Calculated properties

According to LAK on r2SCAN geometries, an O atom (bonded to 1 In, 2 Ga and 1 Zn; 2.39 Å from the defect) at interstitial H (charge -1; as a hydroxyl; nearest metals Ga at 2.4 Å, Ga at 2.7 Å, Ga at 2.7 Å, In at 2.7 Å and In at 2.8 Å) in amorphous phase of In-Ga-Zn-O with 1:3:2 cation stoichiometry (remark: such values missed their lab check; a learned potential made the glass; metals trap two of the electrons, and in HSE06 such forms are almost never as stable as charge +1) has an electric quadrupole coupling constant C_Q of the O-17 nucleus of -1.79 MHz. At the LAK on r2SCAN geometries level, an O atom (bonded to 4 In at 2.11 to 2.43 Å) in a-InGaO (In:Ga = 2:1) (defect-free, melt-quenched sample 7) (remark: such values missed their lab check; a learned potential made the glass) shows an electric quadrupole coupling constant C_Q of the O-17 nucleus of 2.74 MHz.